{"formula": "Ti", "sg": "P63/mmc", "case": "interstitial F, most stable site, F next to 6 Ti", "xc": "DFT-r2SCAN", "lowest of the three local vibrational mode energies of F (host atoms fixed) [meV]": 40, "F LVM energy (middle of 3 modes, fixed host) [meV]": 40, "energy of the highest of the three local vibrational modes of F in a frozen host lattice [meV]": 44}
{"formula": "dititanium nitride (Ti2N)", "sg": "P42/mnm", "case": "F interstitial defect, most favorable position, F surrounded by 6 Ti and 2 N atoms", "xc": "DFT-r2SCAN", "lowest of the three local vibrational mode energies of F (host atoms fixed) [meV]": 17, "F LVM energy (middle of 3 modes, fixed host) [meV]": 30, "energy of the highest of the three local vibrational modes of F in a frozen host lattice [meV]": 63}
{"formula": "zirconium nitride (ZrN)", "sg": "Fm-3m", "case": "F interstitial defect, most favorable position, F surrounded by 4 Zr and 4 N atoms", "xc": "DFT-r2SCAN", "lowest of the three local vibrational mode energies of F (host atoms fixed) [meV]": 66, "F LVM energy (middle of 3 modes, fixed host) [meV]": 66, "energy of the highest of the three local vibrational modes of F in a frozen host lattice [meV]": 66}
{"formula": "rhodium aluminide (RhAl)", "sg": "Pm-3m", "case": "F interstitial defect, most favorable position, F 2-fold coordinated by Al", "xc": "DFT-r2SCAN", "lowest of the three local vibrational mode energies of F (host atoms fixed) [meV]": 34, "F LVM energy (middle of 3 modes, fixed host) [meV]": 34, "energy of the highest of the three local vibrational modes of F in a frozen host lattice [meV]": 67}